DFT-HSE06 gives an O vacancy with added 2 F near the interface of amorphous Al2O3 on β-Ga2O3(-201) (0.7 Å into the amorphous Al2O3 from interface 2) (remark: one site in one model; shallow levels aren't counted; includes a wider rearrangement of the stack) a stable charge state q for EF at valence-band maximum of β-Ga2O3 of 1 e and an equilibrium charge state for EF at EC of β-Ga2O3 of 0.00 e.